Computed values

| crystal | symmetry | case | method | closest sulfur–zirconium distance, charge state -1 [Å] | off-centre displacement of the S atom at charge -1 [Å] | closest sulfur–zirconium distance, charge state -2 [Å] | off-centre displacement of the S atom at charge -2 [Å] |
|---|---|---|---|---|---|---|---|
| HfZrO4 | P21 | S on O's site, an ordered alloy, on the 2a site with 2 Zr + 1 Hf + 1 O neighbours at a mean 2.21 Å | DD-RSH-CAM | 2.36 | 0.41 | 2.37 | 0.31 |